Simulation summary

hybrid DFT (HSE06) run on La2Zr2O5S2 (I4/mmm), external pressure of 6 GPa finished: lattice parameter a = 3.977 angstrom, c-axis lattice parameter = 23.75 angstrom, calculated density = 5.342 g/cm³, avg. NN distance rNN = 2.271 angstrom, average distance from the S site to its 14 nearest neighbors = 3.153 angstrom
hybrid DFT (HSE06) run on BaSr5SSe3Te2 (Cm), -2.4% axial strain in the [100] direction finished: lattice parameter a = 19.41 angstrom, lattice parameter b = 4.556 angstrom, c-axis lattice parameter = 9.120 angstrom, calculated density = 4.634 g/cm³, avg. NN distance rNN = 3.123 angstrom, minimum distance from Ba to its nearest neighbors = 3.183 angstrom